Task: estimate the HSE result for a neutral Fe-on-Mn antisite (site 2 of 2) in Mn3FeNi12 (Cmmm) (32-atom cell, from the pure elements) (remark: doubtful: it includes the strain energy of another functional's geometry).
Answer: formation energy -0.23 eV

Task: estimate the r2SCAN+rVV10 result for the molybdenum nitride Mo3N2 (R-3m).
Answer: volume 11.1 Å³ per atom

Q: What does vdW-DF2 give for Zr(Nb) (site 3 of 3) in intermetallic Nb5Ru6Pt (C2/m) (1 out of 10)?
A: The density of states within about 0.4 eV of the Fermi level is 0.823 states/eV per atom.

Q: What does r²SCAN give for Mg3ZnLa4Sn4 (C2/m)?
A: The volume is 28.4 Å³ per atom.

Q: What does r2SCAN+D3(BJ) give for F(i)[0] in Sn2GeS2Se4 (P3m1) (36 atoms per supercell)?
A: The largest shift of a host atom is 1.362 Å.

Task: estimate the GGA-PBEsol result for InSbSe2 (R-3m).
Answer: volume 26.1 Å³ per atom

Q: What does GGA-PBEsol give for a neutral Rh vacancy in Zr3Fe2Rh (P4/mmm) (24-atom cell)?
A: The density of states within about 0.4 eV of the Fermi level is 0.729 states/eV per atom, the spin polarisation near the Fermi level is 19.38 %, the net spin moment of the cell is 2.598 μB and the largest spin moment on one atom is 0.720 μB.

Task: estimate the MACE-MPA-0 (machine-learned potential) result for LaAgOSe (P4/nmm).
Answer: volume 20.1 Å³ per atom

Q: What does r2SCAN+SOC give for v(Ti)[0] (14-fold site) in titanium platinum silicide Ti3Pt4Si4 (C2/m) (supercell size: 33 atoms, reference: pure elements) (remark: doubtful: it includes the strain energy of another functional's geometry)?
A: The formation energy is 1.59 eV.

Task: estimate the r²SCAN result for Ge(C) in magnesium rhodium carbide Mg2Rh6C (Fm-3m) (1 out of 4).
Answer: lattice constant a 7.976 Å, mean distance from the doped site to its 6 nearest neighbours 2.290 Å and change in volume per atom 4.451 %

Task: estimate the MACE-MPA-0+D3(BJ) (machine-learned potential) result for As substituting for Se in Mg2CuGaSe4 (I-42m) (1 in 20).
Answer: substitution energy 1.64 eV

Q: What does MACE-MPA-0 (machine-learned potential) give for a (100)-oriented surface of intermetallic Fe2Co3Ni2 (C2/m) (11.5 Å slab)?
A: The surface energy is 2.60 J/m².

Q: What does r²SCAN give for the indium aluminum arsenide InAl2As3 (Pmn2_1)?
A: The calculated smallest direct gap is 1.382 eV.

Task: estimate the N12 result for K2MnI3Cl3 (Fmm2).
Answer: net magnetic moment 0.33 μB per atom

Task: estimate the HSE result for the (10-11) surface of Au2Sn3 (R-3c) (11.7 Å film).
Answer: density of states within about 0.2 eV of the Fermi level 0.397 states/eV per atom

Q: What does r2SCAN+D3(BJ) give for Y(Sr) in strontium oxide SrO2 (Cmcm) (1 out of 12)?
A: The substitution energy is -1.90 eV.

Q: What does r²SCAN give for the (010) surface of GaAlAsSb (Pmm2) (14.6 Å film)?
A: The ionization potential is 4.91 eV.

Q: What does HSE give for a (110)-oriented surface of B1 GaN (13.4 Å slab)?
A: The electron affinity is 4.21 eV.
As measured, GaN (wurtzite, P63mc) has an electron affinity of 4.1 eV (298 K).

Q: What does r2SCAN+SOC give for a neutral Hf vacancy (site 2 of 5) in MgHf12Al3 (P4/mmm) (32-atom cell)?
A: The density of states within about 0.4 eV of the Fermi level is 0.789 states/eV per atom.

Q: What does HSE give for ZnGeN2 (R3m)?
A: The calculated smallest direct gap is 0.528 eV.
Experiment gives ZnGeN2 (Pna21) a band gap of 3.4 eV (vapor-liquid-solid grown, photoluminescence).

Q: What does HSE give for a (100)-oriented surface of intermetallic VCr7 (I4/mmm) (8.0 Å slab)?
A: The calculated band gap is 0.00 eV.

Task: estimate the GGA-PBEsol result for K2TeI3Br (Fmm2).
Answer: longitudinal speed of sound in a polycrystal 2.041 km/s, transverse speed of sound in a polycrystal 1.125 km/s and elastic Debye temperature 108.3 K

Q: What does r²SCAN give for the (100) surface of ZrTiSi (P4/nmm) (7.5 Å film)?
A: The work function is 3.77 eV.

Task: estimate the GGA-PBEsol result for the zirconium tungsten vanadium carbide Zr2WVC4 (R3m) (remark: without LO-TO splitting).
Answer: highest zone-center phonon frequency 675 cm⁻¹

Task: estimate the PET-OMat-S (machine-learned potential) result for Y8Ir6CuAu (I4/mmm).
Answer: bulk modulus 110 GPa

Q: What does GGA-PBEsol give for intermetallic Sc2ZrTiCo4 (P4/mmm)?
A: The energy of mixing from ScTiCo2 and ScZrCo2 in the Fm-3m structure is 9.300 meV/atom.

Q: What does LDA give for intermetallic PtCuAl4 (C2/m) (remark: doubtful)?
A: The density of states within about 0.4 eV of the Fermi level is 0.325 states/eV per atom.

Q: What does HSE give for In(Sn) in calcium manganese tin oxide CaMn2SnO6 (R3) (1 out of 4)?
A: The calculated widest gap near the Fermi level is 0.490 eV, the calculated gap between filled and empty levels is 0.000 eV, the net spin moment of the cell is 31 μB and the largest spin moment on one atom is 4.185 μB.

Q: What does LDA give for v(Te)[0] (site 1 of 2) in a sheet of copper aluminum telluride CuAlTe2 (supercell size: 36 atoms, reference: pure elements) (remark: doubtful: it includes the strain energy of another functional's geometry)?
A: The formation energy is 1.62 eV.

Q: What does GGA-PBEsol give for LaMn2SiN (Cmcm) (remark: not the ground state)?
A: The density of states within about 0.2 eV of the Fermi level is 0.675 states/eV per atom, the spin polarisation near the Fermi level is -19.36 %, the shear modulus (Hill average) is 78.63 GPa, the Young's modulus (Hill average) is 202.4 GPa, the largest spin moment on one atom is 1.132 μB and the Poisson's ratio (Hill average) is 0.287.

Q: What does r²SCAN give for Li(i)[0] in Ca2SnGeSe4 (P2/m) (32 atoms per supercell)?
A: The calculated widest gap near the Fermi level is 1.400 eV and the calculated gap between filled and empty levels is 0.000 eV.

Task: estimate the r²SCAN result for the barium copper gold arsenide Ba2CuAuAs2 (C2/m).
Answer: density 7.199 g/cm³, mean distance to the nearest neighbour 2.819 Å, lattice constant a 19.94 Å, lattice constant b 4.454 Å, lattice constant c 7.719 Å and β of the conventional cell 112.8 °